Crystal, Symmetry, System, Functional, Remark, Result
Zr2WAg, P4/mmm, -, DFT (r2SCAN), -, electronic density of states near the Fermi level (within about 0.2 eV) 0.831 states/eV per atom; ⟨vF⟩ 3.963 10⁵ m/s
Ni2CoAl3, Cmmm, on the lattice of Ru2CoAl3, WC, -, electronic density of states near the Fermi level (within about 0.2 eV) 0.586 states/eV per atom; near-EF spin polarization -10.58 %; highest spin moment of any atom 0.510 μ_B
LaYNi4Si4, Cmmm, -, HISS, -, electronic density of states near the Fermi level (within about 0.2 eV) 0.415 states/eV per atom
La3SnN2, I4/mmm, at 1 gigapascals, BEEF-vdW, -, electronic density of states near the Fermi level (within about 0.2 eV) 0.574 states/eV per atom
TaWS2Se2, -, sheet, MVS, -, electronic density of states near the Fermi level (within about 0.2 eV) 0.399 states/eV per atom
Nb4Ta3Mo2, P-3m1, at 6 gigapascals, TM, doubtful, electronic density of states near the Fermi level (within about 0.2 eV) 0.982 states/eV per atom
Ta4Re, I4/m, -, DFT (r2SCAN), -, electronic density of states near the Fermi level (within about 0.2 eV) 0.767 states/eV per atom
Au4Pt3, Imm2, -, vdW-DF-cx, -, electronic density of states near the Fermi level (within about 0.2 eV) 0.740 states/eV per atom
Ti5Ta, P-62m, +2.4% uniaxial strain along [0001], hybrid DFT (HSE06), -, electronic density of states near the Fermi level (within about 0.2 eV) 1.023 states/eV per atom; strain energy per atom 7.022 meV per atom; uniaxial stress σ (positive in tension) 5.384 GPa
Nb6IrCo, I4/mmm, -, DFT (r2SCAN), -, electronic density of states near the Fermi level (within about 0.2 eV) 0.929 states/eV per atom
BiFe2AlO6, P4/mmm, -, DFT-PBEsol, -, electronic density of states near the Fermi level (within about 0.2 eV) 0.465 states/eV per atom; near-EF spin polarization -41.76 %; highest spin moment of any atom 2.416 μ_B
HfSn2Te6, C2/m, -1% axial strain in the [001] direction, rev-vdW-DF2, doubtful, electronic density of states near the Fermi level (within about 0.2 eV) 0.646 states/eV per atom
Ru2FeAl, Fm-3m, -, DFT (LDA), not the ground state, electronic density of states near the Fermi level (within about 0.2 eV) 0.776 states/eV per atom; ⟨vF⟩ 3.048 10⁵ m/s; near-EF spin polarization 41.07 %; G_VRH 128.9 GPa; Young's modulus (Voigt–Reuss–Hill average) 331.0 GPa; C11 376.6 GPa
Ba6MgCu, I4/mmm, -, MS-B86bl, -, electronic density of states near the Fermi level (within about 0.2 eV) 1.220 states/eV per atom
ZrW2SeS5, Cm, -, DFT (r2SCAN), -, electronic density of states near the Fermi level (within about 0.2 eV) 0.581 states/eV per atom
Lu2Pt3Pd3, Pmmm, -, DFT (r2SCAN), -, electronic density of states near the Fermi level (within about 0.2 eV) 0.698 states/eV per atom
BaAgInGa2, Imm2, -, rMS-RPBEl, -, electronic density of states near the Fermi level (within about 0.2 eV) 0.395 states/eV per atom
Ga2S2Te, R-3m, "-3% (0001) biaxial strain, out-of-plane dimension fixed", r²SCAN+D4, -, electronic density of states near the Fermi level (within about 0.2 eV) 0.216 states/eV per atom
LuZnGe, P63/mmc, -, DFT-PBEsol, -, electronic density of states near the Fermi level (within about 0.2 eV) 0.470 states/eV per atom
UHg2, P6/mmm, -, PBEsol+SOC, -, electronic density of states near the Fermi level (within about 0.2 eV) 1.612 states/eV per atom; highest spin moment of any atom 2.656 μ_B; maximum absolute local orbital moment 1.952 μ_B
TmAgTe2, R-3m, -, hybrid DFT (HSE06), -, electronic density of states near the Fermi level (within about 0.2 eV) 1.176 states/eV per atom; near-EF spin polarization -64.35 %; highest spin moment of any atom 1.391 μ_B
Rh5Ni, Cmmm, using the Rh5Pt cell parameters, DFT (r2SCAN), -, electronic density of states near the Fermi level (within about 0.2 eV) 1.232 states/eV per atom; near-EF spin polarization -4.74 %; G_VRH 115.2 GPa; Young's modulus (Voigt–Reuss–Hill average) 289.9 GPa; highest spin moment of any atom 1.027 μ_B; Poisson's ratio from the Hill-averaged bulk and shear moduli 0.258
Rh5Cu3, Cmmm, -, r²SCAN+rVV10, -, electronic density of states near the Fermi level (within about 0.2 eV) 1.237 states/eV per atom
HfN, P63/mmc, -, DFT-PBEsol, -, electronic density of states near the Fermi level (within about 0.2 eV) 0.258 states/eV per atom